DFT results

With r²SCAN+rVV10, we obtain for the cubic SrO(100)/tetragonal TeO2(100) interface an ideal work of separation of 0.920 J/m², a smallest cross-interface atomic separation of 1.92 Å and an interfacial dipole shift of -1.42 eV.
Calculations on perovskite strontium hafnium sulfide (Pnma) with r2SCAN meta-GGA yield a shear elastic modulus of 43 GPa and an elastic modulus of 110 GPa.
Calculations on the Heusler Co2FeGa(100)/hexagonal BeO(10-10) interface with r²SCAN+rVV10 yield a smallest cross-interface atomic separation of 2.04 Å and an interfacial dipole shift of 0.496 eV.
With r2SCAN meta-GGA, we obtain for a film of Nb3Sb on a-ZrO2 (remark: a learned potential made the glass; this method failed a lab check: effective work function on HfO₂) an eWF of 4.03 eV.
Calculations on the trigonal Ag2F(01-11)/fcc Cu(100) interface, coincidence cell 2 with r²SCAN+rVV10 yield an ideal work of separation of 2.06 J/m², a smallest cross-interface atomic separation of 2.25 Å and a Φ(Ag2F) − Φ(Cu) of 0.125 eV.
With r²SCAN+rVV10 with HSE06 band edges, we obtain for hexagonal NbN(10-10) on a cubic Li2S(111) substrate (remark: this method failed a lab check: a barrier's change between two metals on one substrate) a Schottky barrier to the conduction band of 3.84 eV and a Schottky barrier to the valence band of 0.486 eV.
With r²SCAN+rVV10, we obtain for Cmc21 Zn2PN3(100) on P63mc GaN(10-10) an ideal work of separation of 1.55 J/m², a smallest cross-interface atomic separation of 1.99 Å and an interfacial dipole shift of -0.721 eV.
With r²SCAN+rVV10 with HSE06 band edges, we obtain for tetragonal SnO2(100) covered by cubic Cu3TaSe4(110) a VBO (Cu3TaSe4 − SnO2) of 2.79 eV and a CBO (Cu3TaSe4 − SnO2) of 2.34 eV.